Computed values

[DFT-PBEsol] Au₆SbAsO₈ in P23, no. 195, cell parameters taken from Ag₆SbAsO₈: density of states within about 0.4 eV of the Fermi level = 0.435 states/eV per atom
[optB88-vdW] IrCo in R-3m, no. 166: density of states within about 0.4 eV of the Fermi level = 1.301 states/eV per atom, largest spin moment on one atom = 1.366 μB
[DFT-PBE] MnFe₂CoPt₈ in Pmm2, no. 25, cell parameters taken from MnFe₂CoNi₈: density of states within about 0.4 eV of the Fermi level = 0.948 states/eV per atom, spin polarisation near the Fermi level = -6.24 %, largest spin moment on one atom = 2.912 μB
[vdW-DF-cx] Ta₄WTiC₆ in C2/m, no. 12: density of states within about 0.4 eV of the Fermi level = 0.326 states/eV per atom